Formula; System; Functional; Remark; net Ir growth per cycle at 200 °C [atoms/nm²]; net Ir growth per cycle at 300 °C [atoms/nm²]; net Ir growth per cycle at 400 °C [atoms/nm²]
thermal atomic layer deposition of iridium on Ir(100) from iridium acetylacetonate (Ir(acac)3) and H2O; doses: 10 Pa for 2 s then 100 Pa for 10 s, with 5 s purges, acac: acetylacetonate; a mean-field microkinetic model on optB88-vdW//rev-vdW-DF2 (worse than guessing on published processes); "this model missed its lab check; the model has no sink for the precursor's carbon, so any that stays limits growth; saturation is unsure, as dense layers rebuild the surface; self-limited growth"; 0.78; 0.83; 0.78